First-principles data

Crystal & Symmetry & Method & Result & expt. \\
\hline
MgMn5Te8 & P-3m1 & r2SCAN+rVV10 & density ρ 5.83 g/cm³; energy relative to the most stable decomposition products 86 meV/atom; E$_{coh}$ per atom 3.27 eV/atom & - \\
SiClF$_{3}$ & R3m & r2SCAN+D4 & density ρ 2.00 g/cm³; energy relative to the most stable decomposition products 24 meV/atom & - \\
hafnium cobalt nickel boride Hf$_{2}$Co$_{5}$NiB$_{2}$ & P4/mbm & r²SCAN & density ρ 10.96 g/cm³; energy relative to the most stable decomposition products 84 meV/atom; E$_{coh}$ per atom 5.71 eV/atom; total DOS at the Fermi energy 0.40 per eV per atom & - \\
Cs4KMnS4 & C2/c & PBE & density ρ 3.22 g/cm³; energy relative to the most stable decomposition products 20 meV/atom; E$_{coh}$ per atom 2.99 eV/atom & - \\
bismuth indium telluride BiIn$_{2}$Te$_{2}$ & R$\bar{3}$m & r2SCAN+rVV10 & density ρ 6.34 g/cm³; energy relative to the most stable decomposition products 24 meV/atom; E$_{coh}$ per atom 2.90 eV/atom & - \\
NaLiCo2O4 & P63/mmc & r2SCAN+rVV10 & density ρ 5.15 g/cm³; energy relative to the most stable decomposition products 10 meV/atom; E$_{coh}$ per atom 4.72 eV/atom & - \\
scandium molybdenum fluoride ScMoF$_{6}$ & Fm$\bar{3}$m & r²SCAN & density ρ 3.17 g/cm³; energy relative to the most stable decomposition products 6 meV/atom; E$_{coh}$ per atom 5.29 eV/atom & - \\
Si$_{2}$I$_{3}$Br$_{2}$ & P$\bar{1}$ & r2SCAN+D4 & density ρ 3.65 g/cm³; energy relative to the most stable decomposition products 189 meV/atom & - \\
Hf$_{2}$TiCo$_{4}$Sn intermetallic & I4/mmm & r²SCAN & density ρ 10.48 g/cm³; energy relative to the most stable decomposition products 52 meV/atom; E$_{coh}$ per atom 5.30 eV/atom; total DOS at the Fermi energy 0.38 per eV per atom & - \\
Sc$_{5}$OsPb$_{3}$ intermetallic & P6$_{3}$/mcm & r²SCAN & density ρ 8.36 g/cm³; energy relative to the most stable decomposition products 24 meV/atom; E$_{coh}$ per atom 4.61 eV/atom; total DOS at the Fermi energy 0.57 per eV per atom & - \\
Ti2Rh & I4/mmm & r²SCAN & density ρ 7.23 g/cm³; energy relative to the most stable decomposition products -51 meV/atom; E$_{coh}$ per atom 5.59 eV/atom; total DOS at the Fermi energy 0.40 per eV per atom & Ti2Rh (phase not stated): density 6.76 g/cm³ \\
Sn$_{2}$Hf$_{5}$Te$_{3}$S$_{9}$ & Cm & r²SCAN & density ρ 5.62 g/cm³; energy relative to the most stable decomposition products 44 meV/atom; E$_{coh}$ per atom 5.15 eV/atom & - \\
V2O5 & I213 & r²SCAN & density ρ 2.19 g/cm³; E$_{coh}$ per atom 5.77 eV/atom & V2O5 (orthorhombic, Pmmn): density 3.35 g/cm³ (theoretical density), cohesive energy 3802 kJ/mol (atomization energy at 0 K) \\
Co$_{2}$Mg$_{4}$GeO$_{8}$ & P3m1 & r2SCAN+U & density ρ 4.67 g/cm³; energy relative to the most stable decomposition products 31 meV/atom & - \\
LaMnO3 & P21/c & r2SCAN+U & density ρ 6.59 g/cm³ & LaMnO3 (Pnma): density 6.57 g/cm³ \\
Th$_{3}$ON$_{3}$Br & Cmcm & r2SCAN+rVV10 & density ρ 8.56 g/cm³; energy relative to the most stable decomposition products 21 meV/atom; E$_{coh}$ per atom 7.18 eV/atom & - \\
calcium osmium oxide CaOs$_{2}$O$_{6}$ & P$\bar{3}$1m & r²SCAN & density ρ 7.40 g/cm³; energy relative to the most stable decomposition products 2 meV/atom; E$_{coh}$ per atom 5.59 eV/atom & - \\
elpasolite Cs2KAlF6 & Fm-3m & r²SCAN & density ρ 4.25 g/cm³; energy relative to the most stable decomposition products -40 meV/atom; E$_{coh}$ per atom 4.57 eV/atom & - \\
Li$_{4}$Ag$_{2}$In intermetallic & C2/m & r2SCAN+rVV10 & density ρ 5.18 g/cm³; E$_{coh}$ per atom 2.40 eV/atom; total DOS at the Fermi energy 0.336 per eV per atom & - \\
barium magnesium germanide BaMg$_{2}$Ge$_{2}$ & I4/mmm & PBE & density ρ 4.36 g/cm³; energy relative to the most stable decomposition products -14 meV/atom; E$_{coh}$ per atom 2.95 eV/atom; total DOS at the Fermi energy 0.29 per eV per atom & - \\
CoAlSi & F-43m & r2SCAN+rVV10 & density ρ 4.69 g/cm³; energy relative to the most stable decomposition products 115 meV/atom; E$_{coh}$ per atom 4.84 eV/atom; total DOS at the Fermi energy 0.62 per eV per atom & - \\
AcNi$_{4}$Pb intermetallic & Cmmm & r²SCAN & density ρ 10.86 g/cm³; energy relative to the most stable decomposition products 142 meV/atom; E$_{coh}$ per atom 4.27 eV/atom; total DOS at the Fermi energy 0.83 per eV per atom & - \\
barium uranium antimonide Ba$_{3}$USb$_{3}$ & R3c & PBE & density ρ 6.36 g/cm³; energy relative to the most stable decomposition products 84 meV/atom; E$_{coh}$ per atom 3.65 eV/atom; total DOS at the Fermi energy 0.25 per eV per atom & - \\
lithium beryllium phosphide Li$_{4}$BeP$_{2}$ & P$\bar{4}$m2 & LAK & density ρ 1.84 g/cm³; energy relative to the most stable decomposition products 171 meV/atom & - \\